Formula  System  Method  Remark  in-plane IR intensity per cell (x + y) [km/mol]
(101) surface of α-cristobalite SiO2 with 4.9 Q³ silanols/nm²  band of the O-H stretch of hydrogen-bonded OH bonded to Hf and Si (one mode per cell) at the reacting site before the step O-HfCl3* + MeNH2 → O-HfCl2(NHMe)* + HCl (earlier: HfCl4 binds at O-H and loses Cl as HCl), in-plane cell area of 1.6 nm²  GGA-PBEsol  not checked against measurements; rough, from few k-points  870